DFT results

When aqueous germanium–hydrogen bond oxidation in the Ge(GeH3)(SiH3)2–H cluster model of SiGe with HO2⁻ as the oxidizing agent (3 additional explicit water molecules, 1 M etchant, single-step oxidation) is calculated with LC-ωPBE-D3(BJ)/SMD//B3LYP-D4 (remark: this method missed its lab check), the ΔG_RC relative to isolated reactants (T = 25 °C) is 16.1 kJ/mol, the free energy of activation (ΔG‡) measured from the separate reactants for rupture of the Ge-H and O-O bonds to give new Ge-O and H-O bonds at 25 °C is 152.3 kJ/mol and the Gibbs free energy change from the separated reactants to the product complex at 25 °C is -329.7 kJ/mol.
When an In atom (bonded to 6 O at 2.13 to 2.48 Å) in a-InGaO (In:Ga = 2:1) (pristine structure from quench run 6) is calculated with r²SCAN with semicore states (remark: such values missed their lab check, which had only other elements; a learned potential made the glass), the ¹¹⁵In NQCC (C_Q) is 266 MHz.
We ran r2SCAN on Mg at the [1-210](20-21) STGB in hcp Ru (tilt axis [1-210], boundary plane (20-21)) (area per solute atom of 0.72 nm²) (remark: only its sign was checked against measurements; the host has moments that may be an artifact) and found that its free-surface minus interface segregation energy per solute atom (Rice-Wang, negative = embrittling), with the solute at its as-cleaved surface site is -0.95 eV and its change in work of separation per unit area (solute left in its as-cleaved position) is -0.21 J/m^2.
When W on Hf's site next to interstitial H in HfZrO4 in Pc (polar orthorhombic phase, Hf and Zr in alternate (001) planes, charge -1, spin 1, about C1 symmetry, nucleus: O with 1 W at 2.10 Å, 1 Hf at 2.14 Å and 1 Zr at 2.14 Å, 2.1 Å from the atom with the most spin) is calculated with HSE06, the smallest-magnitude principal value of the ¹⁷O hyperfine tensor is 1.63 MHz, the intermediate-magnitude principal value of the ¹⁷O hyperfine tensor is 3.83 MHz, the ¹⁷O HFC principal value A_ii (greatest in magnitude) is -6.04 MHz and the core spin-polarisation contribution to A_iso(¹⁷O) is 1.72 MHz.
We ran r2SCAN on a Zn atom (bonded to 4 O; 3.50 Å from the defect) at an O vacancy with one H 3.5 Å away (charge -1; as H on metal; the missing O was bonded to 1 In and 3 Zn; the metals nearest to the vacant site are Zn at 1.5 Å, Zn at 2.0 Å, Zn at 2.1 Å, In at 2.1 Å and In at 3.5 Å) in a-InZnO (In:Zn = 1:3) (remark: not checked against measurements; a learned potential made the glass; it may ionize in a larger cell; metals trap two of the electrons, and in HSE06 such forms are almost never as stable as charge +1; without the cell's charged background, about 0.2 eV higher per unit of positive charge; with the core hole its sign may differ) and found that its initial-state ΔBE(Zn 1s) vs. the Zn mean in the defect-free film is 0.10 eV and its initial-state Zn 1s core-level shift (CLS) from the same atom's binding energy in the pristine structure is -0.05 eV.
When an O atom (bonded to 4 Hf at 1.95 to 2.36 Å; 3.0 Å from the defect's centre; 2.7 Å into the monoclinic HfO2 from the interface) at an O vacancy (charge +2; 3.5 Å into the monoclinic HfO2 from the interface) in a stack of monoclinic HfO2(001)/amorphous SiO2 stack is calculated with PBEsol ΔSCF on HSE06 geometries (remark: atoms' shifts narrowly missed their lab check; one small model of the interface; atoms move off their sites; the defect has rebonded away from its first site), the O 1s BE shift vs. the mean BE inside defect-free m-HfO2 is 1.74 eV, the initial-state component of the O 1s CLS vs. the mean line in the interior of pristine m-HfO2 is 1.66 eV and the screening part of the O 1s XPS chemical shift, measured from the mean line position within the monoclinic HfO2 with the defect absent is 0.08 eV.
We ran r2SCAN on the nearest metal to an H on metal at an O vacancy holding two H (charge +2) in a-InGaO (In:Ga = 1:1) (remark: such values missed their lab check; a learned potential made the glass; some sites aren't minima in HSE06) and found that its arithmetic mean of the unsigned ⁷¹Ga quadrupole couplings C_Q (eQV_zz/h) at 7 such gallium sites is 18.8 MHz, its minimum magnitude of C_Q(⁷¹Ga) over 7 such Ga sites is 9.6 MHz, its ⁷¹Ga QCC magnitude (C_Q), max. of 7 sites where the metal is Ga is 25.9 MHz and its std. dev. (1σ) of abs(C_Q) for ⁷¹Ga over 7 sites where the atom is Ga is 6.2 MHz.
We ran DD-PBE0 on HSE06 geometries on an Al-for-Mg substitution next to a Sc-for-Mg substitution in B1 magnesium oxide (charge +1, spin 1/2, about C2v symmetry, nucleus: O with 1 Al at 1.96 Å and 5 Mg at 2.10 to 2.23 Å, 4.62 Å from the atom with the most spin, mean of 2 alike) and found that its isotropic hyperfine interaction with the oxygen-17 nucleus is -3.54 MHz, its electron–nuclear dipolar coupling constant T for ¹⁷O (A∥ = A_iso + 2T) is -0.25 MHz, its C_Q(¹⁷O) is -1.62 MHz and its spin-up minus spin-down electron count in the atom's Voronoi cell is 0.002 electrons.